Computed values

r²SCAN molecular dynamics run on Si(111), with one H on each top Si atom, then modified (added H: 5.2 per nm²), recoil ejection of SiH3 from the surface, one run with SiH3 recoiling as a unit at an initial 3.931 eV along the outward normal, bound to the surface by 1 Si–Si bond, its Si starting 0.55 Å below the uppermost atom, 1.15 nm² supercell at 0 K finished: force pulling the SiH3 back (at 10.56 fs) = 2.02 eV/Å, force pulling the SiH3 back (at 23.3 fs) = 1.93 eV/Å, force pulling the SiH3 back (at 38.7 fs) = 1.60 eV/Å, force pulling the SiH3 back (at 58.5 fs) = 0.92 eV/Å, force pulling the SiH3 back (at 87.1 fs) = 0.4 eV/Å